Computed values

1. Na4LiPu3O12 (Im-3m): r2SCAN electron density of states mass 1.1 m_e, effective density of conduction states at 300 K 2.8e+19 per cm³, distance to the next conduction band of its spin 0.64 eV, distance to the conduction bottom of the other spin 0.43 eV, hole mass 4.9 m_e, hole density of states mass 4.0 m_e
2. Cs2CdCrS4 (Fddd): r2SCAN+rVV10 electron density of states mass 5.2 m_e, effective density of conduction states at 300 K 2.9e+20 per cm³, distance to the next conduction band of its spin 0.00 eV, hole mass 13 m_e, hole density of states mass 7.3 m_e, effective density of valence states at 300 K 5e+20 per cm³
3. C15H13BrO4 (P-1): r2SCAN+rVV10 electron density of states mass 6.1 m_e, effective density of conduction states at 300 K 3.8e+20 per cm³, distance to the next conduction band 0.05 eV, hole mass 17 m_e, hole density of states mass 9.7 m_e, effective density of valence states at 300 K 7.5e+20 per cm³
4. C5H18N2O21Se6V3 (P1): r2SCAN+U+rVV10 electron density of states mass 10 m_e, effective density of conduction states at 300 K 8.5e+20 per cm³, distance to the next conduction band of its spin 0.02 eV, distance to the conduction bottom of the other spin 0.64 eV, hole mass 42 m_e, hole density of states mass 9.3 m_e
5. C12H17AlK4O18 (P-1): r2SCAN+rVV10 electron density of states mass 9.3 m_e, effective density of conduction states at 300 K 7.1e+20 per cm³, distance to the next conduction band 0.04 eV, hole mass 5.4 m_e, hole density of states mass 5.9 m_e, effective density of valence states at 300 K 3.6e+20 per cm³
6. Sr4NF5 (Immm): r2SCAN electron density of states mass 0.48 m_e, effective density of conduction states at 300 K 8.5e+18 per cm³, distance to the next conduction band 1.07 eV, hole mass 5.7 m_e, hole density of states mass 10 m_e, effective density of valence states at 300 K 8.3e+20 per cm³
7. yttrium digermanate (P-1): r2SCAN electron density of states mass 0.48 m_e, effective density of conduction states at 300 K 8.3e+18 per cm³, distance to the next conduction band 1.11 eV, hole mass 15 m_e, hole density of states mass 11 m_e, effective density of valence states at 300 K 8.7e+20 per cm³
8. Ba2CaSe3 (Fddd): r2SCAN+rVV10 electron density of states mass 0.99 m_e, effective density of conduction states at 300 K 2.5e+19 per cm³, distance to the next conduction band 0.00 eV, hole mass 0.82 m_e, hole density of states mass 1.4 m_e, effective density of valence states at 300 K 4.3e+19 per cm³
9. C14H18Br4GeN2 (C2/m): r2SCAN+rVV10 electron density of states mass 1.8 m_e, effective density of conduction states at 300 K 6e+19 per cm³, distance to the next conduction band 0.84 eV, hole mass 1.7 m_e, hole density of states mass 4.4 m_e, effective density of valence states at 300 K 2.3e+20 per cm³
10. clinopyroxene-type lithium metavanadate: r2SCAN electron density of states mass 8.5 m_e, effective density of conduction states at 300 K 6.2e+20 per cm³, distance to the next conduction band 0.03 eV, hole mass 6.1 m_e, hole density of states mass 10 m_e, effective density of valence states at 300 K 8e+20 per cm³
11. Na2CoHfF8 (Cmmm): r2SCAN+U electron density of states mass 23 m_e, effective density of conduction states at 300 K 2.8e+21 per cm³, distance to the next conduction band of its spin 0.38 eV, distance to the conduction bottom of the other spin 0.80 eV, hole density of states mass 22 m_e, effective density of valence states at 300 K 2.7e+21 per cm³
12. BeIBr (Ima2): r2SCAN+rVV10 electron density of states mass 1.5 m_e, effective density of conduction states at 300 K 4.4e+19 per cm³, distance to the next conduction band 0.10 eV, hole mass 2.8 m_e, hole density of states mass 3.0 m_e, effective density of valence states at 300 K 1.3e+20 per cm³